First-principles data

compound & case & theory & remark & result \\
\hline
missing sulfur atom with 2 added fluorine atoms near the monolayer-MoS2/amorphous-Al2O3 interface & 1.5 Å from interface 1 in monolayer MoS2 & HSE06+D3(BJ) & one site in one model; includes a wider rearrangement of the stack; an unsure charge correction; its depth differs with its charge; this method missed its lab check & Fermi level at the -1/-2 charge-state crossover, relative to the monolayer MoS2 VBM 2.07 eV \\
interstitially incorporated O close to where an amorphous SiO2 film meets a single layer of MoS2 & 0.1 Å into the monolayer MoS2 from interface 1, bonded to 1 S at charge 0, bonded to 1 S at charge -2 & HSE06+D3(BJ) & one site in one model; one charge is only metastable; includes a wider rearrangement of the stack; not converged with the cell's size; a charge may be bound only by the small cell; this method missed its lab check & Fermi level at the -1/-2 charge-state crossover, relative to the monolayer MoS2 VBM 2.39 eV; ε(-1/-2) below the CBM of monolayer MoS2 -0.27 eV; E(-1/-2) − EV, with EV of amorphous SiO2 5.09 eV; energy from the -1/-2 transition level up to the amorphous SiO2 CBM 2.38 eV \\